- C10H22MnN4O16P4 (space group P-1): r2SCAN+U+rVV10 shifted to the HSE06 gap photon energy hν at the 1 per micron onset of direct absorption 5.91 eV, computed absorption threshold measured from the band-gap energy 1.15 eV, photon energy hν at the 10 per micron onset of direct absorption 6.07 eV, direct absorption coefficient at 589 nm 0.00 per μm, theoretical maximum power conversion efficiency of a 0.5 μm thick solar cell from direct absorption 0.0 %
- Na3Co(AsO4)(CO3) (space group P21): r2SCAN+U shifted to the HSE06 gap photon energy hν at the 1 per micron onset of direct absorption 4.61 eV, computed absorption threshold measured from the band-gap energy 0.05 eV, photon energy hν at the 10 per micron onset of direct absorption 6.14 eV, direct absorption coefficient at 589 nm 0.00 per μm, theoretical maximum power conversion efficiency of a 0.5 μm thick solar cell from direct absorption 0.0 %
- tetragonal manganese metasilicate garnet: r2SCAN+U shifted to the HSE06 gap photon energy hν at the 1 per micron onset of direct absorption 4.96 eV, computed absorption threshold measured from the band-gap energy 0.81 eV, photon energy hν at the 10 per micron onset of direct absorption 6.78 eV, direct absorption coefficient at 589 nm 0.00 per μm, theoretical maximum power conversion efficiency of a 0.5 μm thick solar cell from direct absorption 0.0 %
- Sr4V2O9 (space group P-3c1): r2SCAN shifted to the HSE06 gap photon energy hν at the 1 per micron onset of direct absorption 3.55 eV, computed absorption threshold measured from the band-gap energy 0.04 eV, photon energy hν at the 10 per micron onset of direct absorption 3.77 eV, direct absorption coefficient at 589 nm 0.00 per μm, theoretical maximum power conversion efficiency of a 0.5 μm thick solar cell from direct absorption 1.0 %